## ZrO₂ (101) (tetragonal zirconia type) with a K (110) overlayer
r2SCAN+rVV10 results
equilibrium interfacial distance d0: 2.33 Å

## CuInS₂ (110) covered by KZnF₃ (110)
r2SCAN+rVV10 results
work of separation (WoS): 0.908 J/m2
minimum atom–atom distance between film and substrate: 2.21 Å
potential step due to the interface dipole: 0.108 eV

## CdBr₂/PdS₂ van der Waals heterostructure
r2SCAN+rVV10 with HSE06 band edges results
barrier height for electrons going from PdS₂ to CdBr₂: 0.435 eV

## Fddd TiSi2(010) on I-42d ZnSnAs2(110)
r2SCAN+rVV10 results
remark: this method failed a lab check: work of separation
work of separation (WoS): 1.45 J/m2

## SnO (001) covered by MoC (101̄0), fit 2
r2SCAN+rVV10 results
minimum atom–atom distance between film and substrate: 2.08 Å
potential step due to the interface dipole: 1.63 eV

## HfTiN2 [R-3m]
r²SCAN results
density: 9.95 g cm⁻³
decomposition energy (negative if stable): 41 meV per atom
energy of cohesion: 7.05 eV atom⁻¹
density of states at the Fermi level: 0.39 per eV per atom

## Cmcm HfGe2(010) on Pnma SrH2(001), fit 3
r2SCAN+rVV10 results
minimum atom–atom distance between film and substrate: 1.68 Å
potential step due to the interface dipole: 2.00 eV

## GaAs (110) covered by Tm (101̄0)
r2SCAN+rVV10 results
remark: this method failed a lab check: work of separation
work of separation (WoS): 2.64 J/m2

## Hf5 Sc1 [No. 189]
r²SCAN results
magnetic moment: 0.0 μ_B/atom

## Fm-3m Au(111) on Fm-3m ThO2(111)
r2SCAN+rVV10 results
remark: this method failed a lab check: work of separation
work of separation (WoS): 0.832 J/m2

## film of BaO (100) on TiO₂ (112) [I4₁/amd]
r2SCAN+rVV10 with HSE06 band edges results
barrier height for holes going from BaO to TiO₂: 2.97 eV
barrier height for electrons going from TiO₂ to BaO: 2.61 eV

## AgTaO₃/PbTiO₃ interface, (001) orientation, at the in-plane lattice constant of PbTiO₃
a dielectric-dependent hybrid + SOC results
barrier height for holes going from AgTaO₃ to PbTiO₃: -0.500 eV
theoretical bandgap of AgTaO₃: 3.33 eV
theoretical bandgap of PbTiO₃: 2.47 eV

## Bi₂TeO₅ (100) contacted by MnPt (001)
r2SCAN+rVV10 with HSE06 band edges results
remark: this method failed a lab check: a barrier's change between two metals on one substrate
φBn: 1.76 eV
φBp: 1.33 eV

## R-3m Cs2O(10-14) on Pm-3m CsPbBr3(100)
r2SCAN+rVV10 results
work of separation (WoS): 0.790 J/m2
minimum atom–atom distance between film and substrate: 2.08 Å
potential step due to the interface dipole: -1.92 eV

## R-3 CrGeTe3(0001) on P63/mmc WSe2(0001)
r2SCAN+rVV10 results
work of separation (WoS): 0.307 J/m2
minimum atom–atom distance between film and substrate: 3.79 Å
potential step due to the interface dipole: -0.0329 eV

## CF/GaS van der Waals heterostructure
r2SCAN+rVV10 results
interlayer binding energy: 13.3 meV/Å²
interlayer distance d: 3.00 Å

## Im-3m Mo(110) on Pnma BaSi2O5(100), fit 2
r2SCAN+rVV10 results
minimum atom–atom distance between film and substrate: 2.30 Å
potential step due to the interface dipole: 3.51 eV

## Cu₂SiSe₃ (010) covered by ScAl₃ (100)
r2SCAN+rVV10 results
remark: this method failed a lab check: work of separation
work of separation (WoS): 1.44 J/m2

## O8 Pb3 V2 [No. 166]
r²SCAN results
formation energy: -2.1 eV atom⁻¹
observed: O8 Pb3 V2 (P21/c): formation enthalpy -2374 kJ/mol (298 K)

## CuAlS₂ (101) contacted by Au (111)
r2SCAN+rVV10 with HSE06 band edges results
remark: this method failed a lab check: a barrier's change between two metals on one substrate
φBn: 1.87 eV
φBp: 1.27 eV

## tetragonal HfO₂ (001) covered by cubic ZnS (100), fit 2
r2SCAN+rVV10 results
work of separation (WoS): 0.462 J/m2
minimum atom–atom distance between film and substrate: 2.03 Å
potential step due to the interface dipole: 0.531 eV

## Si₃Ge (112) [diamond structure (110)] covered by Pt (110)
r2SCAN+rVV10 results
minimum atom–atom distance between film and substrate: 2.29 Å
potential step due to the interface dipole: 0.467 eV

## Si (111) covered by Sb₂Te₂Se (0001)
r2SCAN+rVV10 results
minimum atom–atom distance between film and substrate: 2.61 Å

## VFeSb (110) covered by Re (0001)
r2SCAN+rVV10 results
remark: this method failed a lab check: work of separation
work of separation (WoS): 4.38 J/m2

## HfO₂ (001) (baddeleyite type) with a Rh (001) overlayer
r2SCAN+rVV10 results
remark: this method failed a lab check: a work of adhesion's change between two substrates
interfacial cleavage energy: 1.75 J/m2
work of adhesion (capped at twice the metal surface energy): 1.75 J/m2
wetting angle: 116 deg

## Ba₀.₅Pb₀.₅Zr₀.₇₅Hf₀.₂₅O₃/PbSnO₃ interface, (001) orientation, at the in-plane lattice constant of SrHfO₃
a dielectric-dependent hybrid + SOC results
barrier height for holes going from Ba₀.₅Pb₀.₅Zr₀.₇₅Hf₀.₂₅O₃ to PbSnO₃: -0.0787 eV
theoretical bandgap of Ba₀.₅Pb₀.₅Zr₀.₇₅Hf₀.₂₅O₃: 4.24 eV
theoretical bandgap of PbSnO₃: 3.03 eV

## Fd-3m MgSc2S4(110) on Fd-3m C(110), fit 2
r2SCAN+rVV10 results
minimum atom–atom distance between film and substrate: 1.85 Å

## Pm-3m FeRh(100) on P63/mmc SrAgP(10-10)
r2SCAN+rVV10 results
remark: this method failed a lab check: work of separation
work of separation (WoS): 1.94 J/m2

## R3m NiS(02-21) on I41/amd YSi2(001), fit 4
r2SCAN+rVV10 results
work of separation (WoS): 1.75 J/m2
minimum atom–atom distance between film and substrate: 2.21 Å
contact potential difference Φ(NiS) − Φ(YSi₂): 0.848 eV

## InTe (100) covered by LiPd (101̄0)
r2SCAN+rVV10 results
work of separation (WoS): 1.86 J/m2
minimum atom–atom distance between film and substrate: 2.62 Å
contact potential difference Φ(LiPd) − Φ(InTe): 0.0595 eV

## BaSiO₃ (001) covered by CdP₂ (010)
r2SCAN+rVV10 results
work of separation (WoS): 0.470 J/m2
minimum atom–atom distance between film and substrate: 2.17 Å
potential step due to the interface dipole: 1.37 eV

## Ni₃Ti on amorphous ZrO₂
r2SCAN with HSE06 band edges results
remark: a learned potential made the glass; doubtful
φBp: 3.77 eV